[DFT (r2SCAN)] 3C-SiC (F-43m): ΔE (vs. P63mc phase) = 0.13 meV/atom